Calculated properties

At the r2SCAN meta-GGA level, the complex formed by a Ga monovacancy and a H interstitial defect (V(Ga)–H(i)) in indium gallium zinc oxide in P2/m, monoclinic (Ga and Zn ordered in rows, charge -2, Cs symmetry, atom: the defect's H, with 1 O as neighbours) shows a single-atom (Einstein) wavenumber (stiffest axis, with all other atoms held) of 3315 cm-1, a single-atom (Einstein) wavenumber (middle axis, with all other atoms held) of 925 cm-1 and a single-atom (Einstein) wavenumber (softest axis, with all other atoms held) of 773 cm-1.
At the r2SCAN-D4//ωB97X-D3(BJ) level, gaseous Ti(NMe2)2(OH) (name: bis(dimethylamido)(hydroxo)titanium) (remark: not checked against measurements; a ground state's spin is unsure) shows an adiabatic electron affinity of -0.02 eV and an anion vertical detachment energy of 0.22 eV.
According to ωB97M-V//r2SCAN+rVV10, the reaction O-H* + SiMe3Cl → O-SiMe2Cl* + CH4 (first ligand exchange) on amorphous SiO2 with 4.1 OH per nm² (1.45 nm² cell) (remark: not checked against measurements; one patch of a glass that a learned potential made) has an adsorption energy before reaction (negative if bound) of -0.87 eV, a reaction energy (from the separated reactants to the separated products) of -1.73 eV, a reaction energy (from the separated reactants to the adsorbed products, before desorption) of -1.93 eV and a desorption energy of the gaseous product of 0.20 eV.
According to r2SCAN+rVV10, a slab model of the orthorhombic Pca21 Hf0.5Zr0.5O2 (100) surface (free-standing, 6 cation layers) (bare slab strained biaxially to -1.5%, with c as the polar axis and Hf planes alternating with Zr planes) (remark: not checked against measurements) has an in-plane stress along the cell's 4.96 Å edge (of the equally strained bulk crystal, positive if tensile) of -6.33 GPa, an in-plane stress perpendicular to the cell's 4.96 Å edge (of the equally strained bulk crystal, positive if tensile) of -6.46 GPa, an in-plane shear stress magnitude along the cell's 4.96 Å edge (of the equally strained bulk crystal) of 0.02 GPa, a surface stress along the cell's 4.96 Å edge (positive if tensile) of 0.73 N/m, a surface stress perpendicular to the cell's 4.96 Å edge (positive if tensile) of 0.46 N/m and a magnitude of the shear surface stress along the cell's 4.96 Å edge of 5.40 N/m.
At the HSE06 ΔSCF on r2SCAN+rVV10 geometries level, a surface Hf atom (bonded to 6 O, and to Se of the adsorbate; 1.7 Å below the adsorbate-free surface's top heavy atom) beside reacted H2Se (split into HSe (on Hf) and H (on O)) on hydroxylated monoclinic HfO2(-111), with 2.3 terminal OH and 2.3 bridging OH per nm² (coverage 0.76 per nm²) (remark: its lab check passed, but had no case like this; its calibration, in a metal, may not carry over; other products may be lower; less sure for a transition metal in a compound) shows a core-level Hf 4f7/2 binding energy (from the vacuum level of the adsorbate-free surface, calibrated to one measured line) of 21.28 eV.
At the r2SCAN-D4//ωB97X-D3(BJ) level, the gas-phase dissociative electron attachment e⁻ + MoCp(CO)3 → Mo(CO)3 + Cp⁻ (remark: not checked against measurements) shows a thermochemical threshold energy at 0 K of 2.00 eV.
At the r2SCAN-D4/SMD//B3LYP-D4 level, the aqueous cleavage of the Ti-N bond of Ti(NH2)3-NHTi(NH2)3 (a cluster model of a nitrogen-rich nitride of Ti) by F⁻ (3 additional explicit waters, etchant concentration 1 mol/L, via initial coordination of the entering group to the metal) (remark: this method missed its lab check; the change with temperature is unreliable; rough, as its top isn't a saddle; the metal has fewer neighbors than in many solids, so may react far more easily than its film; the metal may hold too few waters; ωB97M-V's barriers on metals are below measured ones; forms with a further bridge, which can be much lower, were left out) shows a log10 of the Eyring rate per bond in s⁻¹ (80 °C, 1 mol/L of etchant) of 8.1.
At the rev-vdW-DF2//r2SCAN+rVV10 level, the reaction N-H* + SiH3(NSi2H6) → N-SiH2(NSi2H6)* + H2 on amorphous Si3N4 with 4.3 NH2 and 4.3 NH per nm² (1.16 nm² cell) (remark: r2SCAN+rVV10 missed its lab check on barriers; a lower path may exist; an unconfirmed saddle; its edge-sharing tetrahedra may be unusually reactive; one patch of a glass that a learned potential made; the slab has a lower form) shows an activation barrier (from the adsorbed state) of 0.97 eV and a transition-state energy (relative to the separated reactants) of 0.34 eV.
At the harmonic transition-state theory on RPBE//rev-vdW-DF2 level, Si(CH3)3(OH)(a) → Si(CH3)2(OH)(a) + CH3(a) on the molybdenum (110) surface (remark: the saddle is mainly another motion than the bond's breaking) shows a log10 of the forward rate constant in s⁻¹ (200 °C) of -0.7, a log10 of the forward rate constant in s⁻¹ (300 °C) of 1.3, a log10 of the forward rate constant in s⁻¹ (400 °C) of 2.7, a log10 of the backward rate constant in s⁻¹ (300 °C, per site at unit coverages) of -1.0 and a log10 of the reaction probability per collision from the gas (300 °C) of -14.6.
According to r2SCAN meta-GGA, the complex formed by Al on the Ga site and a F interstitial defect (Al(Ga)–F(i)) in gallium mononitride (charge state -1) has a Bader charge of Ga (mean over 2 atoms 3.4 Å from the defect's centre) of 1.61 e, a Bader charge of Ga (one atom 3.5 Å from the defect's centre) of 1.61 e and a Bader charge of Ga (one atom 3.6 Å from the defect's centre) of 1.61 e.
According to ωB97X-D3(BJ), gaseous CHFBr2⁺ (doublet, rearranged, cation of: dibromofluoromethane) has a Hirshfeld spin population on the F atom of 0.00 and a Hirshfeld spin population on each Br atom of 0.49.
At the HSE06 hybrid DFT level, P on O's site in α-Al2O3 in R-3c (net spin 1 μB at charge +4 and 0 μB at charge +3) (remark: it has rearranged away from the named sites; an unsure charge correction; such energies were too low in their lab check) shows a vertical emission energy if radiative (electron capture at charge +4) of 3.38 eV, a vertical photoionization energy (electron release from charge +3) of 6.78 eV, a vertical emission energy if radiative (hole capture at charge +3) of 1.33 eV and a vertical photoionization energy (hole release from charge +4) of 4.73 eV.